Calculated properties

Calculations on Cs2RbKH4 (Cmmm) with r2SCAN+D3(BJ) yield a formation enthalpy of -0.3 eV per atom.